Simulation summary

[HSE06] tetragonal TcGaSi (I4mm, #107): calculated minimum direct band gap = 1.64 eV, calculated SOC-corrected band gap = 0.99 eV
[HSE06] BaY2F8 (C2/m): calculated bandgap energy = 9.54 eV
[r2SCAN+U] Mn2Cr3O12 (P21/c): ΔEf = -1.72 eV per atom
[HSE06 with spin-orbit coupling where it matters, at 300 K] tetragonal Ag₂BeSiS₄ (I-4, #82): density of states effective mass of holes calculated with the HSE06 hybrid functional = 2.54 m_e
[r2SCAN] monoclinic OsPt₁₅B₁₆ (Cm, #8): magnetization M = 0.00 μB/atom
[r2SCAN] orthorhombic Dy₂Nb₃Si₄ (Pnma, #62) (remark: 4f moments left out): magnetization M = 0.00 μB/atom
[PBEsol] orthorhombic TiAsTe(010) slab (Immm, #71): E_vac − EF = 4.89 eV
[GW (G0W0@r2SCAN)] monoclinic Rb₂GeSe₃ (C2/m, #12), start: r²SCAN: calculated bandgap energy = 3.36 eV
[r2SCAN+rVV10] monoclinic Ta₂VS₆ (Cm, #8): average volume per atom = 19.2 Å3/atom
[r2SCAN] tetragonal Pd₂Ag₂Al (I4/mmm, #139): average volume per atom = 15.5 Å3/atom
[r2SCAN+rVV10] monoclinic K₅AuCl₄ (C2/m, #12), neutral chlorine vacancy defect: vacancy-induced Δμ_tot = 1 μ_B
[r2SCAN] orthorhombic LaYCu₃ (Cmcm, #63): elongation of the equilibrium crystal habit = 1.15, flatness of the equilibrium crystal habit = 1.02, area fraction of the dominant facet family in the Wulff shape = 44 %, mean specific surface energy of the Wulff polyhedron = 1.04 J/m2, formation energy of a 5 nm nanoparticle = -0.023 eV per atom, sphericity of the equilibrium crystal shape = 0.93
[r2SCAN] W5Mo3 (P4/mmm), (110) surface: E_vac − EF = 4.71 eV
[r2SCAN+rVV10] rhombohedral ordered MgSe₀.₈S₀.₂(10-17) slab (R-3m, #166): surface formation energy = 0.65 J/m2
[r2SCAN] orthorhombic La₄Au₃Ge(001) slab (Pmm2, #25) (remark: on the first side of (001), with the saddle 0.07 eV below the gas): ΔE‡_diss from NH₃(g) (r²SCAN) = 0.00 eV
[r2SCAN+rVV10] rhombohedral Dy₃Se₂(01-18) slab (R-3m, #166): surface formation energy = 1.03 J/m2